Calculated properties

HSE06 hybrid DFT run on BaZn2Al2Ga3 (Cm) (remark: doubtful: it includes the strain energy of another functional's geometry) finished: energy of mixing from BaZn2Al5 and BaZn2Ga5 in the Immm structure = -6.176 meV/atom